Calculated properties

According to PET-OMat-S (machine-learned potential), Ga3Al3N4P2 (P3m1, #156) (uniaxial strain ε = -3% along [11-20]) has a cell volume per atom of 13.6 Å^3/atom.
At the SOGGA level, Cd3MgS3Se (P4/mmm, #123) shows a density of states N(E) averaged over approximately EF ± 0.2 eV of 0.109 states/eV per atom.
At the LDA level, CuO2F (C2221, #20) shows a density of states N(E) averaged over approximately EF ± 0.2 eV of 0.206 states/eV per atom.
According to PBEsol, MoAu2 (Cmcm) has a density of states N(E) averaged over approximately EF ± 0.2 eV of 0.858 states/eV per atom.
According to MACE-MPA-0 (machine-learned potential), PtPdSi2 (P21/m, #11) (ε_biax = -1% in the (100) plane) has an elastic strain energy of 2.587 meV/atom and a mean in-plane stress σ∥ (positive = tensile) of -2.824 GPa.
According to r2SCAN, In4N2PAs (Cm) has a cell volume per atom of 21.0 Å^3/atom.
According to PET-OMat-S (machine-learned potential), Au4Si3Sb (I4/mmm, #139) (remark: without LO-TO splitting) has a highest optical phonon frequency at Γ of 304 1/cm.
According to PBEsol, CsLiTeBr4Cl2 (C2, #5) (P = 4 GPa) has a cell volume per atom of 28.9 Å^3/atom.